crystal, symmetry, method, result
B3 N2 Sb1, "P3m1, trigonal", DFT-LDA, computed energy gap 0.00 eV
cubic SrHfO3, "Pm-3m, cubic", TASK, conduction-band effective mass 0.50 m_e